PW91 run on ordered K₀.₅Na₀.₅ (space group Pm3̄m, #221) (remark: doubtful: it includes the strain energy of another functional's geometry) finished: mixing energy relative to Na and K in the Im3̄m structure = 16.26 meV/atom